{"compound": "Sr₂CuZn", "space_group": "R3m", "method": "PET-OMat-S (machine-learned potential)", "incompressibility [GPa]": 19}
{"compound": "AuInPd₂", "space_group": "Pmm2", "method": "GGA-PBEsol", "incompressibility [GPa]": 155}
{"compound": "Hf₄Si₂CN", "space_group": "P3̄m1", "method": "PET-MAD-S 1.6 (machine-learned potential)", "incompressibility [GPa]": 144}
{"compound": "YSc₂InN₄", "space_group": "I4/mmm", "method": "GGA-PBEsol", "incompressibility [GPa]": 189}
{"compound": "Ti2FeB6", "space_group": "R-3m", "method": "GGA-PBEsol", "incompressibility [GPa]": 252}
{"compound": "Pb2SiGe3", "space_group": "P3m1", "method": "HSE", "incompressibility [GPa]": 52}
{"compound": "Y3InO", "space_group": "Pm-3m", "method": "r²SCAN", "incompressibility [GPa]": 87}
{"compound": "Ag3As", "space_group": "Pmmn", "method": "GGA-PBEsol", "incompressibility [GPa]": 109}
{"compound": "Ba₂TiTaO₆", "space_group": "Fm3̄m", "method": "r²SCAN", "incompressibility [GPa]": 179}
{"compound": "RbCsAg₂Au₂P₂", "space_group": "C2", "method": "GGA-PBEsol", "incompressibility [GPa]": 34}
{"compound": "MgPt₂Ga", "space_group": "P4/mmm", "method": "PET-OMat-S (machine-learned potential)", "incompressibility [GPa]": 148}
{"compound": "Cd₂HfZn₃", "space_group": "P4/mmm", "method": "PET-OMAD-S (machine-learned potential)", "incompressibility [GPa]": 84}